Computed values

[MS1] ZrPbTl2S4 [C2/c], neutral Tl-on-Zr antisite defect, 32-atom cell, from the pure elements (remark: doubtful: it includes the strain energy of another functional's geometry): E_form = 5.84 eV
[r2SCAN] In3Ga2Al3N8 [Cmm2], neutral H interstitial, 32-atom cell, from the pure elements: E_form = 1.85 eV
[LDA] Cr3As [Pm-3n], neutral H interstitial, 32-atom cell, from the pure elements (remark: doubtful: it includes the strain energy of another functional's geometry): E_form = 0.40 eV
[PET-OMat-S (machine-learned potential)] LaGa2Ge2 [P-3m1], neutral Ga vacancy, 30-atom cell, from the pure elements: E_form = 1.11 eV
[r2SCAN] Pd2PtSc [P4/mmm], neutral Sc monovacancy, 32-atom cell, from the pure elements: E_form = 5.17 eV
[r²SCAN+D3(BJ)-ATM+SOC] Cu4Hf3Sn4 [I-42m], neutral Cu vacancy, 33-atom cell, from the pure elements (remark: doubtful: it includes the strain energy of another functional's geometry): E_form = 1.37 eV
[r2SCAN] Sc4AsSb2Bi [P2/m], neutral Sb vacancy (site 2 of 2), 32-atom cell, from the pure elements: E_form = 3.13 eV
[rMS-RPBEl] BaVO2H [P4/mmm], neutral O interstitial, 30-atom cell, from the pure elements (remark: doubtful: it includes the strain energy of another functional's geometry): E_form = -2.17 eV